First-principles data

ordered Zr0.25Hf0.75O2 [Pm, #6], on the lattice of ZrTi3O8 by PBE (remark: doubtful) -> hole mass (harmonic mean over directions) 4.088 m_e
Ba1 Cd2 S3 [Cmmm, #65], at 2 GPa by RPBE -> volume 28 Å³/atom
Al1 B3 N3 P1 [Pmm2, #25] by r2SCAN+D3(BJ) -> mean electron effective mass 0.51 m_e
monoclinic HfO2 [P21/c], -2.25% biaxial strain in the (001) plane, other dimensions held by MACE-MPA-0 (machine-learned potential) -> energy relative to the unstrained cell 20.09 meV/atom, mean in-plane stress, positive in tension -12.60 GPa